| compound | space group | system | functional | remark | effective mass of electrons [mₑ] |
|---|---|---|---|---|---|
| RbCdF3 | Pm-3m | -2.25% biaxial strain in the (110) plane, other dimensions held | DFT (r2SCAN) | - | 0.44 |
| SnZnS2 | R3m | - | DFT-LDA | - | 0.41 |
| PbSrTi2O6 | P4/mmm | - | DFT (PBE) | doubtful | 0.65 |
| Hf3ZrO8 | I-42m | - | DFT (PBE) | - | 0.91 |